Within HSE06, on the structure from r²SCAN0, Li2SiF6 in P312 is found to have an ε∞ (HSE06) of 1.90.
Within r2SCAN meta-GGA, V2Sb in I4/mmm is found to have a max. atomic moment of 1.80 Bohr magnetons, a saturation magnetization of 0.00 T and an absolute spin polarisation at the Fermi level of 0.0 %.
CuZn2BS4 in I-42m was studied in HSEsol, where its heat of formation equals -0.72 eV atom⁻¹.
Within r²SCAN+rVV10, Li2MgF4 in Cmmm (non-spin-polarized) is found to have an average volume per atom of 9.9 Å3/atom.
CaMn2Sb2 in P-3m1 was studied in r²SCAN+rVV10, where its average volume per atom equals 26.0 Å3/atom.
Within DFT (PBE), DyPdHg in P-62m is found to have a heat of formation of -0.72 eV atom⁻¹.
Be4AlC2N in P-3m1 was studied in r2SCAN meta-GGA, where its elastic shear modulus equals 150 GPa and its tensile modulus equals 357 GPa.
CaLu2O2F4 in I4/mmm was studied in HSE06 hybrid DFT, where its average volume per atom equals 13.0 Å3/atom.